Simulation summary

- near-interface Si dangling bond with three C back-bonds at SiO2/4H-SiC(11-20), 0.8 Å into the 4H-SiC from interface 1, total charge 0, reaction: Si• + H2 → Si-H + H: RPBE (remark: one path at one site in one model; the end is hardly a minimum; the same calculation in HSE06 missed its lab check) formation energy of the final state from the neutral dangling bond and gas-phase H2 1.14 eV